Simulation summary

The (112) facet of orthorhombic NaLa(CO3)2 in Pmc2_1 was studied in r²SCAN+rVV10, where its surface energy σ equals 0.81 J/m^2.
Within r2SCAN meta-GGA, monoclinic Pt2SnSb3 in Pm is found to have a volume per atom of 23.7 Å³ per atom.
The (111) facet of orthorhombic NbGaGe in Fdd2 was studied in r2SCAN meta-GGA, where its surface energy σ equals 1.59 J/m^2.
monoclinic ZrSnO4 in P2/c was studied in r2SCAN meta-GGA, where its volumetric mass density equals 6.20 g/cm3, its decomposition energy (negative if stable) equals 40 meV/atom and its E_coh equals 6.12 eV per atom.